compound, symmetry, case, theory, remark, result
silicon dioxide, No. 122, "point defect Pt(Si), 1 of 16 replaced", r2SCAN, -, net spin moment of the cell 2 μB; largest spin moment on one atom 0.818 μB
aluminium niobate, No. 109, "(110) surface plane, film 9.1 angstroms in thickness", HSE06, -, ionization potential 8.9 eV
Mg4NiCu2, R-3m, "neutral Mg-on-Ni antisite, 28-atom cell", OFR2, -, density of states within about 0.4 eV of the Fermi level 0.361 states/eV per atom
V8Ga4B3C, R3m, -, SevenNet-l3i5 (machine-learned potential), -, formation energy -0.4 eV per atom
NbCoP, P-62m, "(10-10) surface, 5.2 Å film", HISS, doubtful: it includes the strain energy of another functional's geometry, surface energy 3.0 J/m²
Rb5Co2O4, No. 2, "point defect Ir(Co) (3-fold site), 1 of 8 replaced", PBEsol, -, net spin moment of the cell 18 μB; largest spin moment on one atom 2.137 μB
YbNiAl, P-62m, -, HSEsol, -, theoretical band gap 0.0 eV
ScVF6, Fm-3m, -, r2SCAN, "doubtful: the run may have ended in a false, metastable or unconverged electronic or spin state", spin polarisation near the Fermi level 100 %
NbW2Mo, No. 71, -, LDA, -, density of states within about 0.4 eV of the Fermi level 0.471 states/eV per atom
NiBi2F8, C2/m, -, BEEF-vdW, not the ground state, largest spin moment on one atom 1.708 μB
pilsenite (Bi4Te3), -, "point defect Ge(Bi) (6-fold site), 1 of 16 replaced", PET-OMat-S (machine-learned potential), -, substitution energy 0.2 eV
MnFe2Co, No. 25, -, PET-OMat-S (machine-learned potential), -, shear modulus (Hill average) 85.79 GPa; Young's modulus (Hill average) 219.4 GPa; Poisson's ratio (Hill average) 0.279; longitudinal speed of sound in a polycrystal 5.823 km/s; transverse speed of sound in a polycrystal 3.226 km/s; elastic Debye temperature 475.9 K
Y2ZnIn, No. 225, "neutral point defect Vac(Y), supercell of 32 atoms", MVS, -, density of states within about 0.4 eV of the Fermi level 0.572 states/eV per atom
Tl4InBr5, No. 87, "(110) surface plane, film 22.0 angstroms in thickness", SCAN+rVV10, -, theoretical band gap 2.3 eV
CaY5Se6, C2/m, -, PET-OMat-S (machine-learned potential), -, bulk modulus 70 GPa
Fe4Co3, R-3m, "(0001) surface, 11.3 Å film", r²SCAN+rVV10, -, surface energy 3.0 J/m²
NaMnSi2O6 clinopyroxene, -, "point defect Ni(Mn), 1 of 4 replaced", optPBE-vdW, -, theoretical widest gap near the Fermi level 0.586 eV; theoretical gap between filled and empty levels 0.586 eV
Co5B2Si, No. 69, "neutral point defect B(Co) (4-fold site), 32-atom supercell, referenced to the pure elements", r2SCAN, -, formation energy 1.4 eV
Mg2RuIn, No. 194, "point defect Pb(In), 1 of 8 replaced", r2SCAN, -, lattice constant a 4.624 Å; lattice constant c 8.389 Å; mean distance from the doped site to its 3 nearest neighbours 2.671 Å; change in volume per atom 0.591 %
Ca5In2, C2/c, "neutral In vacancy, 28-atom cell", HSE06, -, density of states within about 0.4 eV of the Fermi level 0.441 states/eV per atom
TiClI2, No. 40, "neutral point defect Vac(Ti), supercell of 32 atoms", r2SCAN, "doubtful: the average over energy may be far from the value at the Fermi level itself, and can even change the other way", density of states within about 0.4 eV of the Fermi level 0.341 states/eV per atom; spin polarisation near the Fermi level 59.17 %
potassium trichloride, No. 2, "point defect S(Cl) (4-fold site), 1 of 24 replaced", PBEsol, -, substitution energy 1.3 eV
In2SbTe, No. 123, "neutral point defect Vac(Te), supercell of 32 atoms", PBEsol, -, density of states within about 0.4 eV of the Fermi level 0.412 states/eV per atom
Sr3Pd4Sb4, Immm, "neutral Sr vacancy (12-fold site), 33-atom cell", r2SCAN, -, density of states within about 0.4 eV of the Fermi level 0.484 states/eV per atom